DFT results

At the PBEsol level, PtGaAl$_4$ (I4$_1$/amd, tetragonal) shows a DOS within ~0.4 eV of E$_F$ of 0.233 states/eV per atom, an isotropic shear modulus μ (Hill approximation) of 55.36 GPa, an aggregate Young's modulus Y (VRH) of 141.1 GPa, a single-crystal elastic constant C11 of 150.1 GPa, a single-crystal elastic constant C12 of 80.46 GPa and a single-crystal elastic constant C13 of 77.32 GPa. According to HSE06, the (100) surface of Co2PtNi8 (C2/m) (12.3 Å film) (remark: doubtful: the cells may be in different spin or electronic states, so their differences needn't come from the stated change) has a magnetic moment per atom of 1.1 μB per atom. According to MACE-MPA-0 (machine-learned potential), MgCdTeSe (Cc, monoclinic) has a bulk elastic modulus of 38 GPa. According to PBEsol, a (010)-oriented La$_3$Au$_2$Si$_4$ surface (C2/m, monoclinic) (t$_{film}$ = 6.4 Å) has an E$_{vac}$ − E$_F$ of 3.6 eV. According to optB88-vdW, a neutral Rh-on-Si antisite defect (RhSi) in MgRhSi$_2$ (Cmcm, orthorhombic) (32-atom supercell, elemental reference states) (remark: doubtful: it includes the strain energy of another functional's geometry) has a formation energy E$_f$ of -0.1 eV. At the SevenNet-l3i5 (machine-learned potential) level, Ba-site Ca (CaBa) in BaZn$_5$ (Cmcm, orthorhombic) (1 out of 4) shows an energy of substitution of 0.1 eV. According to LAK, a neutral Al-on-Ti antisite defect (AlTi) (next to 4 Al, 6 Nb and 4 Ti) in Ti$_3$Nb$_2$Al$_2$ (R$\bar{3}$m, rhombohedral) (28-atom supercell, elemental reference states) (remark: doubtful: it includes the strain energy of another functional's geometry) has a formation energy E$_f$ of -0.4 eV. At the r2SCAN level, a (100)-oriented Ta$_8$Nb$_5$ surface (P$\bar{1}$, triclinic) (t$_{film}$ = 5.2 Å) shows a ⟨d$_{NN}$⟩ of 2.679 Å, a film thickness (nucleus to nucleus) of 4.348 Å and a shortest nearest-neighbor distance of 2.591 Å. At the r2SCAN+D3(BJ)-ATM level, a (010)-oriented Sr$_3$Cd$_2$P$_4$ surface (C2/m, monoclinic) (t$_{film}$ = 8.6 Å) shows a calculated smallest direct gap of 0.569 eV. At the r2SCAN level, Ag substituting for Si in stannite Cu2HgSiTe4 (I-42m) (1 in 5) shows an energy of substitution of 0.8 eV. According to DD-r2SCANH, Ba$_2$F$_2$BrI (P4mm, tetragonal) has a calculated largest energy gap near the Fermi level of 6.863 eV and a calculated HOMO-LUMO gap of 6.863 eV. According to r2SCAN, the (001) surface of Ca2AgN (Cmcm) (4.9 Å film) has a ⟨d$_{NN}$⟩ of 2.499 Å, a film thickness (nucleus to nucleus) of 2.510 Å and a shortest nearest-neighbor distance of 2.344 Å.